formula & system & theory & remark & result \\
\hline
amorphous Ga-Zn mixed oxide with a molar Ga-to-Zn ratio of 1:2 & O atom (bonded to 1 Ga and 2 Zn; 3.02 Å from the defect) at interstitial H (charge -1; as a hydroxyl; nearest metals Zn at 2.3 Å, Zn at 2.4 Å, Zn at 2.6 Å, Zn at 2.7 Å and Ga at 3.0 Å) & r²SCAN & such values missed their lab check; a learned potential made the glass; metals trap two of the electrons, and in HSE06 such forms are almost never as stable as charge +1; includes a lasting rearrangement of the glass; the sign means little, as η is near 1 & quadrupole coupling C_Q of ¹⁷O 4.59 MHz; field-gradient asymmetry η 0.93 \\
interstitial hydrogen in amorphous indium tantalum oxide (In:Ta = 5:1) & charge state -1, H forms a hydroxyl on an O with three In neighbours (2.13, 2.21, 2.34 Å), nearest other O 2.11 Å from H & r²SCAN & a learned potential made the glass; this method's wavenumbers just missed their lab check & harmonic O-H stretch wavenumber 3691 cm-1; O-H bond length 0.969 Å; Bader charge of H 0.61 e \\
amorphous HfO2 on monolayer WS2 & Hf atom (bonded to 7 O at 2.03 to 2.26 Å; 2.7 Å from the defect's centre; 4.8 Å into the amorphous HfO2 from the interface) at interstitial H (charge +1; 5.8 Å into the amorphous HfO2 from the interface) in a stack & PBEsol ΔSCF on HSE06+D3(BJ) geometries & atoms' shifts narrowly missed their lab check; one small model of the interface; the frozen core made Hf's shifts 21% too large in test molecules & core-level Hf 4f binding-energy shift (relative to the same atom without the defect) 0.35 eV; initial-state part of the Hf 4f shift (relative to the same atom without the defect) 0.34 eV; final-state (screening) part of the Hf 4f shift (relative to the same atom without the defect) 0.01 eV \\
amorphous In-Zn mixed oxide with a molar In-to-Zn ratio of 1:3 & Zn atom (bonded to 4 O; 2.84 Å from the defect) at an O vacancy with one H 2.5 Å away (charge -1; as H on metal; the missing O was bonded to 1 In and 3 Zn; the metals nearest to the vacant site are Zn at 1.5 Å, Zn at 1.7 Å, In at 2.1 Å, Zn at 2.1 Å and Zn at 3.1 Å) & LAK on r²SCAN geometries & such values missed their lab check; a learned potential made the glass; it may ionize in a larger cell; metals trap two of the electrons, and in HSE06 such forms are almost never as stable as charge +1; the sign means little, as η is near 1 & quadrupole coupling C_Q of ⁶⁷Zn 18.3 MHz \\